Computed values

At the PBE0 level, Pb₂(VO)₃(SeO₃)₅ (space group Pnma) (geometry: r2SCAN+U) shows a calculated direct band gap of 4.67 eV.